{"compound": "strontium and silicon co-doped zinc blende AlN, 4.17 at.% Sr and 4.17 at.% Si on the cation sublattice", "system": "fully relaxed, single Al₄₄Sr₂Si₂N₄₈ SQS", "method": "PBEsol", "remark": "not checked against measurements", "energy relative to the wurtzite phase [meV per formula unit]": 61.6}
{"compound": "zinc blende BeO with Mg on 50% of the cation sites", "system": "stress-free, one quasi-random Be24Mg24O48 cell", "method": "LDA", "remark": "not checked against measurements", "energy relative to the wurtzite phase [meV per formula unit]": 68.8}
{"compound": "rock salt GaN with Zn on 16.7% of the cation sites and Ge on 16.7% of the cation sites", "system": "stress-free, one quasi-random Ga32Zn8Ge8N48 cell", "method": "r2SCAN+rVV10", "remark": "this method missed its lab check", "energy relative to the wurtzite phase [meV per formula unit]": 803.3}
{"compound": "planar-constrained layered-hexagonal Al₀.₇₅Sc₀.₂₅N with charge-balancing vacancies at 2.08% of cation sites and 2.08% of N sites", "system": "fully relaxed, single Al₃₅Sc₁₂N₄₇ SQS", "method": "HSE06 on r2SCAN+rVV10 geometries", "remark": "not checked against measurements", "energy relative to the wurtzite phase [meV per formula unit]": 83.2}
{"compound": "Ca/Ti co-doped rocksalt Al₀.₆₇Sc₀.₃₃N with 8.33% Ca and 8.33% Ti on the cation sites", "system": "fully relaxed, single Al₂₄Sc₁₆Ti₄Ca₄N₄₈ SQS", "method": "r2SCAN+rVV10", "remark": "this method missed its lab check", "energy relative to the wurtzite phase [meV per formula unit]": 49.2}
{"compound": "zinc blende GaN with Be on 4.17% of the cation sites and Ge on 4.17% of the cation sites", "system": "stress-free, one quasi-random Ga44Be2Ge2N48 cell", "method": "r2SCAN", "remark": "not checked against measurements", "energy relative to the wurtzite phase [meV per formula unit]": 19.1}
{"compound": "rocksalt-structured AlN with substitutional Y at a cation fraction of 25%", "system": "fully relaxed, single Al₃₆Y₁₂N₄₈ SQS", "method": "LDA", "remark": "the same calculation in r2SCAN+rVV10 missed its lab check", "energy relative to the wurtzite phase [meV per formula unit]": 156.8}
{"compound": "beryllium and hafnium co-doped zinc blende GaN, 4.17 at.% Be and 4.17 at.% Hf on the cation sublattice", "system": "fully relaxed, single Ga₄₄Be₂Hf₂N₄₈ SQS", "method": "r2SCAN", "remark": "not checked against measurements", "energy relative to the wurtzite phase [meV per formula unit]": 25.2}
{"compound": "Be/Si co-doped rocksalt GaN with 4.17% Be and 4.17% Si on the cation sites", "system": "fully relaxed, single Ga₄₄Be₂Si₂N₄₈ SQS", "method": "r2SCAN+rVV10", "remark": "this method missed its lab check", "energy relative to the wurtzite phase [meV per formula unit]": 900.3}
{"compound": "Fe-substituted AlN in the zinc blende structure, with a Fe cation site fraction of 8.33%", "system": "fully relaxed, single Al₄₄Fe₄N₄₈ SQS", "method": "PBEsol", "remark": "not checked against measurements", "energy relative to the wurtzite phase [meV per formula unit]": 39.0}
{"compound": "calcium and niobium co-doped GaN, hexagonal BN-like polymorph with planarity enforced, 33.3% and 16.7% of cation sites respectively", "system": "fully relaxed, single Ga₂₄Ca₁₆Nb₈N₄₈ SQS", "method": "PBEsol", "remark": "not checked against measurements", "energy relative to the wurtzite phase [meV per formula unit]": 97.5}
{"compound": "beryllium and germanium co-doped GaN, hexagonal BN-like polymorph with planarity enforced, 8.33% and 8.33% of cation sites respectively", "system": "fully relaxed, single Ga₄₀Be₄Ge₄N₄₈ SQS", "method": "HSE06 on r2SCAN+rVV10 geometries", "remark": "not checked against measurements", "energy relative to the wurtzite phase [meV per formula unit]": 451.5}